DFT results

Formula; Space group; Case; Functional; Computed bandgap energy [eV]
Ru2AgCu5; P3m1; -3% uniaxial strain along [0001]; r2SCAN; 0.00
Au3CuInBi; P3m1; on the lattice of Ni3CuInBi; HSE06; 0.00
RhRu7; Fm-3m; -; LDA (VWN); 0.00
PdN2F14; I4/m; +4.5% biaxial strain in the (001) plane; HSE06+D3; 4.71